Compound, Symmetry, Case, Functional, Remark, Result
LaYGeMoO₈, I4̄, -, r²SCAN+D3(BJ), -, atomic volume 12.7 Å³ per atom
LiSr₂NS, P4/mmm, -, DFT-LDA, without LO-TO splitting, highest phonon wavenumber at q = 0 (without LO–TO splitting) 642 cm^-1
L12 AuPd₃, Pm3̄m, -, HISS, -, atomic volume 15.6 Å³ per atom
MgLaCu₂, Fm3̄m, +1.2% biaxial strain in the (111) plane, HSE06 hybrid DFT, doubtful, E_strain -0.154 meV atom⁻¹
NaCaAsO₄, I4̄, -, DFT (PBEsol), -, elastic tensor component C33 38.91 GPa; elastic tensor component C44 10.45 GPa; Voigt-Reuss-Hill Poisson ratio ν_VRH 0.366; polycrystalline P-wave velocity 4.402 km/s; transverse wave speed cT in a polycrystalline solid 2.021 km/s; ΘD (elastic) 260.5 K
MoAs, P6̄m2, -, DFT-LDA, -, "near-Fermi-level density of states (DOS, window half-width ≈ 0.4 eV) 0.447 states/eV per atom; maximum zone-centre vibrational frequency of the computational cell 312.1 cm^-1"
In₃PAsSb, P3m1, -, DFT (PBEsol), -, Hill-averaged shear modulus GH 24.35 GPa; modulus of elasticity (Hill average) 63.33 GPa; elastic tensor component C11 89.16 GPa; elastic tensor component C12 37.39 GPa; elastic tensor component C13 30.83 GPa; elastic tensor component C33 99.84 GPa
ZnGeN₂, P6₃/mmc, -, r2SCAN meta-GGA, doubtful: the cell is unstable against strain in DFT, elastic tensor component C11 116.1 GPa; elastic tensor component C12 61.20 GPa; elastic tensor component C13 64.00 GPa; elastic tensor component C33 362.9 GPa; elastic tensor component C44 -48.98 GPa
ZrWSi, P6̄2m, -, r2SCAN meta-GGA, -, atomic volume 16.7 Å³ per atom
Ni₅SbTe₂, I4/mmm, -, HSE06 hybrid DFT, doubtful: it includes the strain energy of another functional's geometry, formation energy per atom -0.25 eV per atom
Ti₂CoIn, F4̄3m, -, DFT-LDA, -, atomic volume 14.8 Å³ per atom
BiSbOSe2, Cmc21, -, r2SCAN meta-GGA, -, calculated band gap Eg 0.66 eV
ordered Mg₀.₅Hg₀.₅BeTe₂, P3m1, on the lattice of CdHgBe2Te4, DFT (PBEsol), without LO-TO splitting, highest phonon wavenumber at q = 0 (without LO–TO splitting) 476 cm^-1
Ti₂SiO₆, C2, -, r2SCAN meta-GGA, -, ρ_calc 2.502 g/cm³; average nearest-neighbor distance 1.705 Å; unit-cell parameter a 9.005 Å; b lattice parameter 5.538 Å; cell length c 5.852 Å; angle β between the conventional lattice vectors a and c 91.37 °
Zn2Y, Fd-3m, -, r2SCAN meta-GGA, -, atomic volume 18.8 Å³ per atom
La₂Zn₂AsSbO₂, P4mm, +1.6% biaxial strain in the (001) plane, r2SCAN meta-GGA, -, softest optical mode frequency at q = 0 (negative if unstable) 50.38 cm^-1